LaPtNAs [P4/nmm]; optB86b-vdW; volume 18.1 Å³/atom
MgAg2PbS4 [P-42m]; PET-OMAD-S (machine-learned potential); lowest optical phonon at the zone centre (negative if imaginary) 40.68 cm⁻¹; mean lattice thermal conductivity at 300 K 1.681 W/(m K); lattice thermal conductivity across the c axis at 300 K 1.695 W/(m K); lattice thermal conductivity along the c axis at 300 K 1.653 W/(m K); mean lattice thermal conductivity at 300 K with a single isotope of each element 1.687 W/(m K)